Task: estimate the r2SCAN-D4//ωB97X-D3(BJ) result for an intermediate minimum on the potential energy surface for the gas-phase ligand exchange HfCl4 + AlH(CH3)2 → HfHCl3 + Al(CH3)2Cl (singlet state, old and new bonds both present) (remark: not checked against measurements).
Answer: enthalpy at 298 K relative to the separated reactants -95.6 kJ/mol